{"compound": "Be4Te3Se", "space_group": "P-4m2, #115", "method": "phonons at Γ and the response to a field (r2SCAN+rVV10)", "εs (AMSET input)": 8.1, "polar phonon effective energy ħω_eff [meV]": 62}
{"compound": "MgSc2N", "space_group": "P6_3/mmc, #194", "method": "r²SCAN", "mean atomic volume [Å3/atom]": 17.8}
{"compound": "AgZn2GaO4", "space_group": "I-42m", "method": "HSE06", "calculated minimum direct band gap [eV]": 1.94}
{"compound": "zincblende magnesium sulphide", "method": "G0W0@r2SCAN, with spin-orbit coupling where it matters, averaged at 300 K, over all directions", "avg. mh* at the G0W0 level [m₀]": 1.764}
{"compound": "LaRhSbO6", "space_group": "P312", "method": "r²SCAN", "mean atomic volume [Å3/atom]": 13.8}
{"compound": "Zr4CN", "space_group": "Imma, #74", "method": "r²SCAN", "remark": "the magnetic order is undecided", "net magnetic moment μ [μB per atom]": 0.07}
{"compound": "Co2FeB", "space_group": "Pnma, #62", "system": "(122) facet", "method": "r²SCAN", "surface formation energy [J/m^2]": 2.75}
{"compound": "CaHfN2", "space_group": "R-3m", "method": "r²SCAN", "a-axis lattice thermal conductivity at room temperature (r2SCAN, phonon BTE) [W/(m·K)]": 16.83, "r2SCAN lattice thermal conductivity κL in the b direction at room temperature from the phonon Boltzmann equation [W/(m·K)]": 16.83, "lattice thermal conductivity κL in the c direction at room temperature from the phonon BTE with the r2SCAN functional [W/(m·K)]": 10.29, "phonon MFP at 50% of cumulative κL at room temperature from the Boltzmann transport equation with r2SCAN [nm]": 29.4, "direction-averaged phonon thermal conductivity of the isotopically pure crystal at room temperature from the Boltzmann transport equation with r2SCAN [W/(m·K)]": 14.97, "τ_4ph⁻¹/τ_tot⁻¹ for heat-carrying modes (r2SCAN-BTE, T = 300 K) [%]": 7.9}
{"compound": "In2ScS4", "space_group": "C2/m, #12", "method": "HSE06", "calculated minimum direct band gap [eV]": 2.70, "calculated fundamental gap including spin–orbit effects [eV]": 2.46}
{"compound": "Cu2PbTeSe2", "space_group": "Cmc2_1, #36", "method": "r2SCAN+rVV10", "density [g/cc]": 6.71, "formation energy with respect to competing phases [meV atom⁻¹]": 113, "cohesive energy [eV per atom]": 3.41, "density of states at the Fermi level [per eV per atom]": 0.83}
{"compound": "rubidium tungstate", "space_group": "C2/m, #12", "system": "(20-1) facet", "method": "r2SCAN+rVV10", "surface formation energy [J/m^2]": 0.30}
{"compound": "Bi2O2S", "space_group": "I4/mmm", "method": "HSE06", "calculated minimum direct band gap [eV]": 2.36, "calculated fundamental gap including spin–orbit effects [eV]": 1.27}